First-principles data

## film of I-42d AgGaSe2 (101) on F-43m InP (110)
r2SCAN+rVV10 results
work of separation (WoS): 0.648 J m⁻²
d_min (film–substrate): 2.40 Å
interface dipole Δ: 0.198 eV

## P42/ncm AuBr(001) on F-43m BP(110)
r2SCAN+rVV10 results
work of separation (WoS): 0.212 J m⁻²
d_min (film–substrate): 3.34 Å
interface dipole Δ: -0.0538 eV

## film of Pnma GeSe (100) on Fm-3m SrO (100), lattice match 2
r2SCAN+rVV10 results
work of separation (WoS): 0.684 J m⁻²
d_min (film–substrate): 1.88 Å
interface dipole Δ: 1.76 eV

## film of F-43m GaAs (110) on R-3m CdCN2 (11-20)
r2SCAN+rVV10 results
work of separation (WoS): 0.997 J m⁻²
d_min (film–substrate): 2.00 Å
interface dipole Δ: 1.14 eV

## CoAl (110) on top of Al-terminated V2AlC (0001)
r2SCAN+rVV10 results
interfacial cleavage energy: 3.65 J m⁻²
min(W_sep, 2γ_metal): 3.65 J m⁻²
Young's contact angle: 68.6 deg
interfacial distance: 2.14 Å

## film of F-43m TiPtGe (100) on I-4 ZnGa2Te4 (001), lattice match 2
r2SCAN+rVV10 results
work of separation (WoS): 1.99 J m⁻²
d_min (film–substrate): 2.58 Å
interface dipole Δ: 0.131 eV

## F-43m CdSe(110) on P21/c As2Se3(010)
r2SCAN+rVV10 results
work of separation (WoS): 0.330 J m⁻²
d_min (film–substrate): 3.16 Å
interface dipole Δ: 0.412 eV

## 2L-PtI2
r2SCAN+rVV10 results
reversible work of separation per unit interface area: 0.365 J m⁻²
k_s: 26.4 GPa/nm
vertical gap between the layers' outermost atomic centres: 0.489 Å

## film of P6_3/mmc TiSe (10-10) on Immm Rb2PtS2 (011)
r2SCAN+rVV10 results
remark: this method failed a lab check: work of separation
work of separation (WoS): 0.318 J m⁻²

## Fm-3m Au(111) on I4/mcm KInTe2(100)
r2SCAN+rVV10 results
remark: this method failed a lab check: work of separation
work of separation (WoS): 0.607 J m⁻²

## film of P-4m2 AlInAs2 (001) [zincblende (100)] on P3_121 Te (10-10)
r2SCAN+rVV10 results
work of separation (WoS): 0.685 J m⁻²
d_min (film–substrate): 2.67 Å
interface dipole Δ: -0.212 eV

## Fm-3m ThN(111) on P-3m1 La2O2S(0001)
r2SCAN+rVV10 results
remark: this method failed a lab check: work of separation
work of separation (WoS): 1.70 J m⁻²

## I4/mmm Pt2Si(112) on R-3m Bi2Se3(0001)
r2SCAN+rVV10 results
remark: this method failed a lab check: work of separation
work of separation (WoS): 0.631 J m⁻²

## film of R-3m KLuS2 (10-14) on F-43m InP (110)
r2SCAN+rVV10 results
work of separation (WoS): 0.580 J m⁻²
d_min (film–substrate): 2.64 Å
interface dipole Δ: -1.13 eV

## film of P6_3/m Nb3Te4 (10-10) on Pnma GdAlO3 (001)
r2SCAN+rVV10 results
remark: this method failed a lab check: work of separation
work of separation (WoS): 1.38 J m⁻²

## P42/mnm MoO2(100) on P63/mmc Ti2AlN(0001)
r2SCAN+rVV10 results
work of separation (WoS): 5.07 J m⁻²
d_min (film–substrate): 1.93 Å
contact potential difference Φ(MoO2) − Φ(Ti2AlN): 1.48 eV